ordered Mg$_{0.5}$Zn$_{0.5}$Zr$_3$O (Fm$\bar{3}$m)
functional: r²SCAN+rVV10
remark: doubtful: the cell and its end members may not have kept one structure
energy of mixing ΔE$_{mix}$ (reference states: MgZr$_3$O and ZnZr$_3$O, both in space group Pm$\bar{3}$m): 7.551 meV atom⁻¹